Crystal & Space group & Theory & Remark & Net magnetic moment [μB/atom] \\
\hline
double perovskite NaNdMnWO$_6$ & - & r2SCAN+U & 4f moments left out & 0.00 \\
YTi2Pd9 & P4/mmm & r2SCAN meta-GGA & - & 0.00 \\
SrMo$_2$O$_4$ & #141 & r2SCAN+U & - & 0.00 \\
Li$_4$Pd$_2$Sn & #166 & r2SCAN+rVV10 & - & 0.00 \\
Zr$_5$Te$_6$ & #164 & r2SCAN+rVV10 & - & 0.00 \\
Ti6BN3 & P21/m & r2SCAN meta-GGA & the magnetic order is undecided & 0.03 \\
Ba$_4$Y$_2$Cu$_6$NiO$_{15}$ & #38 & r2SCAN meta-GGA & - & 0.00 \\
Th$_2$Co$_2$Tl & #127 & r2SCAN meta-GGA & - & 0.00 \\
Ag$_3$CuGa$_{20}$S$_{32}$ & #121 & HSE06 hybrid DFT & - & 0.00 \\
Fe$_4$AlSi$_3$ & #123 & DFT (PBEsol) & - & 0.00 \\
Bi$_3$SbTe$_6$ & #11 & HSE06 hybrid DFT & - & 0.00 \\
Fe$_7$Ni$_5$ & #65 & r2SCAN meta-GGA & - & 1.95 \\
NbWNi$_6$ & #25 & r2SCAN meta-GGA & - & 0.00 \\
Sc$_3$MgIr$_4$ & #166 & r2SCAN meta-GGA & - & 0.00 \\
Rb2ZrTe3 & P21/c & r2SCAN meta-GGA & - & 0.00 \\
Ta$_2$Ru$_3$Pd$_3$ & #47 & r2SCAN meta-GGA & - & 0.00 \\
M-fergusonite TmNbO$_4$ & - & r2SCAN meta-GGA & 4f moments left out & 0.00 \\
YbAuSi & #44 & r2SCAN+rVV10 & - & 0.00 \\
Ba$_3$Pd$_4$P$_4$ & #47 & r2SCAN meta-GGA & - & 0.00 \\
HfZr4N6 & Cmcm & DFT (PBEsol) & - & 0.00 \\
Ba$_3$ScN$_3$ & #176 & r2SCAN meta-GGA & - & 0.00 \\
tetragonal ZrO$_2$ & - & r2SCAN meta-GGA & - & 0.00 \\
CaIn$_2$Bi & #123 & r2SCAN+rVV10 & - & 0.00 \\
LiCu$_2$F$_5$ & #15 & r2SCAN meta-GGA & - & 0.00 \\